According to r²SCAN+rVV10, C15H13N3O3 (P-1) has a density-of-states mass of conduction electrons of 21 m_0, a N_C (300 K) of 2.4e+21 cm⁻³, an energy distance from the lowest conduction band to the next of 0.10 eV, a hole effective mass of 9.9 m_0, a valence-band density-of-states effective mass of 10 m_0 and a VB effective density of states at room temperature of 7.9e+20 cm⁻³.

According to DFT (r2SCAN), Al2Mo3O12 (Pbcn) has a density-of-states mass of conduction electrons of 10 m_0, a N_C (300 K) of 8.5e+20 cm⁻³, an energy distance from the lowest conduction band to the next of 0.00 eV, a hole effective mass of 4.6 m_0, a valence-band density-of-states effective mass of 4.2 m_0 and a VB effective density of states at room temperature of 2.1e+20 cm⁻³.

According to DFT (r2SCAN), orthorhombic CsReO4 has a density-of-states mass of conduction electrons of 5.9 m_0, a N_C (300 K) of 3.6e+20 cm⁻³, an energy distance from the lowest conduction band to the next of 0.00 eV, a hole effective mass of 19 m_0, a valence-band density-of-states effective mass of 21 m_0 and a VB effective density of states at room temperature of 2.4e+21 cm⁻³.

According to r²SCAN+U, Sr2Co2O5 (P1) has a density-of-states mass of conduction electrons of 1.4 m_0, a N_C (300 K) of 4.3e+19 cm⁻³, an energy separation to the next conduction band of the same spin of 1.33 eV, a separation between the spin-up and spin-down conduction band minima of 0.55 eV, a hole effective mass of 5.7 m_0 and a valence-band density-of-states effective mass of 2.8 m_0.

According to r²SCAN+U, rhombohedral Ac2NbVO6 (R-3) has a density-of-states mass of conduction electrons of 1.6 m_0, a N_C (300 K) of 5.1e+19 cm⁻³, an energy separation to the next conduction band of the same spin of 0.00 eV, a separation between the spin-up and spin-down conduction band minima of 0.54 eV, a hole effective mass of 2.8 m_0 and a valence-band density-of-states effective mass of 4.5 m_0.

According to DFT (r2SCAN), tetragonal BaPr2PtO5 (P4/mbm) has a density-of-states mass of conduction electrons of 1.1 m_0, a N_C (300 K) of 3.1e+19 cm⁻³, an energy distance from the lowest conduction band to the next of 0.00 eV, a hole effective mass of 2.6 m_0, a valence-band density-of-states effective mass of 3.4 m_0 and a VB effective density of states at room temperature of 1.6e+20 cm⁻³.

According to r²SCAN+rVV10, tetragonal K3InBr4 (I4/mmm) has a density-of-states mass of conduction electrons of 0.93 m_0, a N_C (300 K) of 2.2e+19 cm⁻³, an energy distance from the lowest conduction band to the next of 0.02 eV, a hole effective mass of 0.43 m_0, a valence-band density-of-states effective mass of 1.2 m_0 and a VB effective density of states at room temperature of 3.4e+19 cm⁻³.

According to r²SCAN+rVV10, K2LiSbS4 (I-42m) has a density-of-states mass of conduction electrons of 1.7 m_0, a N_C (300 K) of 5.7e+19 cm⁻³, an energy distance from the lowest conduction band to the next of 1.71 eV, a hole effective mass of 2.1 m_0, a valence-band density-of-states effective mass of 7.0 m_0 and a VB effective density of states at room temperature of 4.6e+20 cm⁻³.

According to r²SCAN+rVV10, triclinic C12H23PSe (P-1) has a density-of-states mass of conduction electrons of 4.0 m_0, a N_C (300 K) of 2e+20 cm⁻³, an energy distance from the lowest conduction band to the next of 0.02 eV, a hole effective mass of 6.5 m_0, a valence-band density-of-states effective mass of 7.8 m_0 and a VB effective density of states at room temperature of 5.4e+20 cm⁻³.

According to DFT (r2SCAN), orthorhombic RbAg(HF2)2 (I222) has a density-of-states mass of conduction electrons of 0.60 m_0, a N_C (300 K) of 1.2e+19 cm⁻³, an energy distance from the lowest conduction band to the next of 4.83 eV, a hole effective mass of 14 m_0, a valence-band density-of-states effective mass of 11 m_0 and a VB effective density of states at room temperature of 8.8e+20 cm⁻³.

According to r²SCAN+rVV10, monoclinic C14H15NO3S (P2_1) has a density-of-states mass of conduction electrons of 9.2 m_0, a N_C (300 K) of 7e+20 cm⁻³, an energy distance from the lowest conduction band to the next of 0.00 eV, a hole effective mass of 9.3 m_0, a valence-band density-of-states effective mass of 6.9 m_0 and a VB effective density of states at room temperature of 4.6e+20 cm⁻³.

At the r²SCAN+U+rVV10 level, MnSn2F6 (C2/c) shows a density-of-states mass of conduction electrons of 0.64 m_0, a N_C (300 K) of 1.3e+19 cm⁻³, an energy separation to the next conduction band of the same spin of 0.62 eV, a separation between the spin-up and spin-down conduction band minima of 0.19 eV, a hole effective mass of 3.3 m_0 and a valence-band density-of-states effective mass of 2.1 m_0.

At the r²SCAN+rVV10 level, orthorhombic Cs3CuCl5 (Ibam) shows a density-of-states mass of conduction electrons of 13 m_0, a N_C (300 K) of 1.2e+21 cm⁻³, an energy separation to the next conduction band of the same spin of 0.00 eV, a separation between the spin-up and spin-down conduction band minima of 4.35 eV, a hole effective mass of 5.7 m_0 and a valence-band density-of-states effective mass of 3.7 m_0.

At the DFT (r2SCAN) level, Ca2CuTeO6 (P21/c) shows a density-of-states mass of conduction electrons of 7.1 m_0, a N_C (300 K) of 4.8e+20 cm⁻³, an energy separation to the next conduction band of the same spin of 0.12 eV, a hole effective mass of 3.1 m_0, a valence-band density-of-states effective mass of 5.7 m_0 and a VB effective density of states at room temperature of 3.4e+20 cm⁻³.

At the r²SCAN+U level, triclinic Sr3Cr2O8 (P-1) shows a density-of-states mass of conduction electrons of 4.9 m_0, a N_C (300 K) of 2.7e+20 cm⁻³, an energy separation to the next conduction band of the same spin of 0.04 eV, a separation between the spin-up and spin-down conduction band minima of 0.87 eV, a hole effective mass of 5.9 m_0 and a valence-band density-of-states effective mass of 4.3 m_0.

At the r²SCAN+rVV10 level, monoclinic BiCuSnSe3 (P2_1/m) shows a density-of-states mass of conduction electrons of 1.1 m_0, a N_C (300 K) of 2.9e+19 cm⁻³, an energy distance from the lowest conduction band to the next of 0.00 eV, a hole effective mass of 0.38 m_0, a valence-band density-of-states effective mass of 1.9 m_0 and a VB effective density of states at room temperature of 6.6e+19 cm⁻³.

According to r²SCAN+U, monoclinic CoP4O11 (P2_1/c) has a density-of-states mass of conduction electrons of 13 m_0, a N_C (300 K) of 1.1e+21 cm⁻³, an energy separation to the next conduction band of the same spin of 0.00 eV, a separation between the spin-up and spin-down conduction band minima of 0.75 eV, a hole effective mass of 9.4 m_0 and a valence-band density-of-states effective mass of 8.9 m_0.

According to DFT (r2SCAN), rhombohedral Rb3(B12H12)Cl (R-3m) has a density-of-states mass of conduction electrons of 0.45 m_0, a N_C (300 K) of 7.6e+18 cm⁻³, an energy distance from the lowest conduction band to the next of 0.64 eV, a hole effective mass of 4.7 m_0, a valence-band density-of-states effective mass of 10 m_0 and a VB effective density of states at room temperature of 8e+20 cm⁻³.

At the r²SCAN+rVV10 level, Tl3NdBi2S6 (C2/m) shows a density-of-states mass of conduction electrons of 0.27 m_0, a N_C (300 K) of 3.6e+18 cm⁻³, an energy distance from the lowest conduction band to the next of 0.92 eV, a hole effective mass of 0.98 m_0, a valence-band density-of-states effective mass of 1.0 m_0 and a VB effective density of states at room temperature of 2.6e+19 cm⁻³.

According to DFT (r2SCAN), orthorhombic SrLaGa3O7 (Cmm2) has a density-of-states mass of conduction electrons of 0.40 m_0, a N_C (300 K) of 6.4e+18 cm⁻³, an energy distance from the lowest conduction band to the next of 1.34 eV, a hole effective mass of 2.5 m_0, a valence-band density-of-states effective mass of 3.0 m_0 and a VB effective density of states at room temperature of 1.3e+20 cm⁻³.

According to r²SCAN+rVV10, tetragonal ordered Mg0.25Hg0.75Te (I-42m) has a density-of-states mass of conduction electrons of 0.045 m_0, a N_C (300 K) of 2.4e+17 cm⁻³, an energy distance from the lowest conduction band to the next of 1.76 eV, a hole effective mass of 0.58 m_0, a valence-band density-of-states effective mass of 1.4 m_0 and a VB effective density of states at room temperature of 4.3e+19 cm⁻³.

According to DFT (r2SCAN), monoclinic Sr3MgGe2O8 (C2/c) has a density-of-states mass of conduction electrons of 0.41 m_0, a N_C (300 K) of 6.7e+18 cm⁻³, an energy distance from the lowest conduction band to the next of 0.83 eV, a hole effective mass of 5.2 m_0, a valence-band density-of-states effective mass of 9.0 m_0 and a VB effective density of states at room temperature of 6.7e+20 cm⁻³.

At the r²SCAN+rVV10 level, CsMg3ZnAs3 (Pmm2) shows a density-of-states mass of conduction electrons of 0.36 m_0, a N_C (300 K) of 5.5e+18 cm⁻³, an energy distance from the lowest conduction band to the next of 0.09 eV, a hole effective mass of 1.4 m_0, a valence-band density-of-states effective mass of 2.9 m_0 and a VB effective density of states at room temperature of 1.3e+20 cm⁻³.

According to r²SCAN+rVV10, rhombohedral KNa2TlCl6 (R3) has a density-of-states mass of conduction electrons of 1.4 m_0, a N_C (300 K) of 4e+19 cm⁻³, an energy distance from the lowest conduction band to the next of 3.92 eV, a hole effective mass of 22 m_0, a valence-band density-of-states effective mass of 31 m_0 and a VB effective density of states at room temperature of 4.3e+21 cm⁻³.